Computed values

rev-vdW-DF2 gives the reaction OC(O)CFO* → CFO* + CO2* on Ir(100) a transition-state C–C bond length for the bond being broken of 1.83 Å, a modulus of the imaginary harmonic frequency of the transition structure on a rigid slab of 446 cm⁻¹, a q_ads(TS), net Bader charge of -1.01 e and a zero-point energy correction to the forward activation energy of -0.12 eV.